Simulation summary

At the r2SCAN+rVV10//rev-vdW-DF2 level, the reaction SiCl4* → SiCl3* + Cl* on Ru/Si-terminated CsCl-type RuSi(110) precovered with 2.1 tmm per nm² (0.97 nm² cell, tmm: trimethylenemethane) (remark: the same calculation in rev-vdW-DF2 missed its lab check on clean surfaces' barriers; DFT didn't follow the whole path) shows a forward barrier E_a,fwd, referenced to the adsorbed reactant of 0.78 eV and an E_a,app (from the gas-phase reactant) of 0.28 eV.
According to optB88-vdW//rev-vdW-DF2, the reaction CH3CH2I* → CH2CH2I* + H* on Mo(110) precovered with 5.3 Br per nm² (1.12 nm² cell) (remark: the same calculation in rev-vdW-DF2 missed its lab check on clean surfaces' barriers; the layer rearranges into a higher form than its reference, and a lower one may exist; the saddle is mainly another motion than the bond's breaking; further bonds break past the saddle) has a forward barrier E_a,fwd, referenced to the adsorbed reactant of 0.26 eV.
At the optB88-vdW//rev-vdW-DF2 level, the reaction Ru(Me-amd)2(CO)2* → Ru(Me-amd)(CO)2* + Me-amd* on Ru(10-15) precovered with 11.8 H per nm² (1.69 nm² cell, Me-amd: N,N'-dimethylacetamidinate) (remark: the same calculation in rev-vdW-DF2 missed its lab check on clean surfaces' barriers; an adsorbed state may be short-lived; the barrier may be far too high, as the path may not begin at the reactant's lowest pose; the saddle has no imaginary mode on a rigid slab) shows a forward barrier E_a,fwd, referenced to the adsorbed reactant of 0.49 eV.
At the RPBE//rev-vdW-DF2 level, the loss of one H atom from adsorbed CHCHNH to the Co/Si-terminated CoSi2(110) surface, leaving CHCHN* and H* shows a forward barrier E_a,fwd, referenced to the adsorbed reactant of 1.43 eV.
At the RPBE//rev-vdW-DF2 level, the splitting of surface-bound HCOOH into surface-bound CHOH and one oxygen adatom on iridium (111) precovered with methylcyclopentadienyl at an areal density of 1.9 nm⁻² (simulation cell of 1.61 nm² in the surface plane) (remark: the reactant is unbound in this method, so this means little) shows a forward barrier E_a,fwd, referenced to the adsorbed reactant of 0.93 eV.
At the r2SCAN+rVV10//rev-vdW-DF2 level, the reaction RhH(PF3)4* → Rh(PF3)4* + H* on Rh(111) precovered with 7.6 O per nm² (1.57 nm² cell) (remark: the same calculation in rev-vdW-DF2 missed its lab check on clean surfaces' barriers; an adsorbed state may be short-lived; it may split as it lands; the layer has a lower arrangement that the search missed; the search may have missed a lower arrangement of the layer; the slab's lower magnetic state isn't used) shows a forward barrier E_a,fwd, referenced to the adsorbed reactant of 0.73 eV.
According to rev-vdW-DF2, the surface reaction Ru(CH3CH(CH2)CH3)Cl(CO)3(ads) → RuCl(CO)3(ads) + CH3CH(CH2)CH3(ads) on RuAl(110) with mixed Al/Ru termination (remark: this method missed its lab check; a ligand is bound by another atom than usual; only an estimate, as no saddle converged) has a forward barrier E_a,fwd, referenced to the adsorbed reactant of 1.74 eV.
At the rev-vdW-DF2 level, the reaction H2* → 2 H* on Si-terminated MnP-type RhSi(011) (axes b < a < c) precovered with 8.8 Cl per nm² (1.58 nm² cell) (remark: this method missed its lab check on clean surfaces' barriers) shows a forward barrier E_a,fwd, referenced to the adsorbed reactant of 0.07 eV, a reverse barrier referenced to the products adsorbed separately of 0.63 eV and an E_a,app (from the gas-phase reactant) of -0.07 eV.
At the RPBE//rev-vdW-DF2 level, the reaction SiH2Cl2* → SiH2Cl* + Cl* on Si-terminated NiSi2(111) precovered with 15.6 Si per nm² (1.15 nm² cell) (remark: the reactant is unbound in this method, so this means little) shows a forward barrier E_a,fwd, referenced to the adsorbed reactant of 0.85 eV.
According to optB88-vdW//rev-vdW-DF2, I elimination, SiI2OCH(CH2N(CH3)2)(CH3)* → SiIOCH(CH2N(CH3)2)(CH3)* + I*, on Ni/Si-terminated NiSi(010) (b < a < c axis convention) (remark: the same calculation in rev-vdW-DF2 missed its lab check; the surface itself rearranges) has a forward barrier E_a,fwd, referenced to the adsorbed reactant of 0.10 eV.
According to optB88-vdW//rev-vdW-DF2, the reaction CF3C(O)CC(CF3)O* → CF2C(O)CC(CF3)O* + F* on Al/Cu-terminated η2-CuAl(001) (axes b < c < a) (remark: the same calculation in rev-vdW-DF2 missed its lab check) has a forward barrier E_a,fwd, referenced to the adsorbed reactant of 0.17 eV.
According to RPBE//rev-vdW-DF2, dissociation of adsorbed SiH2Br2 into SiH2Br* and Br* on Si-terminated Mo5Si3(110) (remark: it probably has a faster way to split) has a forward barrier E_a,fwd, referenced to the adsorbed reactant of 0.70 eV and an E_a,app (from the gas-phase reactant) of 0.22 eV.